Simulation summary

Q: What does PBE0-D3(BJ) on r2SCAN+rVV10 geometries give for the reaction Sn-O + CH3OH → Sn-OCH3 + H-O of one molecule with one Sn-O bond in SnO2 with an amorphous structure (one bond selected for low ETS, r = 1.92 Å, CN(attacked Sn) = 6 O, CN(leaving O) = 2 Sn, θ(Sn–O–Sn) = 140°) (remark: not checked against measurements; a learned potential made the glass; other bonds change too; the search is unsure in glasses with a metal)?
A: The insertion energy of the intact molecule from the gas phase to a site beside the bond in the empty glass is 0.45 eV.